the cubic mercury difluoride (1 1 0) surface (d$_{slab}$ = 3.9 Å) was studied in r²SCAN, where its specific surface energy equals 0.5 J m⁻².
Within HSE, the (1 0 0) surface of Mo-Ir-Co compound MoIr$_{2}$Co (space group I4/mmm) (d$_{slab}$ = 7.6 Å) (remark: doubtful: it includes the strain energy of another functional's geometry) is found to have a specific surface energy of 3.3 J m⁻².
Within r²SCAN, the (1 0 1) surface of Nb-Ir-Zn compound Nb$_{4}$Ir$_{5}$Zn (space group P4/mmm) (d$_{slab}$ = 8.5 Å) is found to have a specific surface energy of 2.8 J m⁻².
The (11-20) surface of Nb$_{2}$AuC (niobium gold carbide) (space group R3m) (d$_{slab}$ = 6.2 Å) was studied in r²SCAN, where its specific surface energy equals 2.2 J m⁻².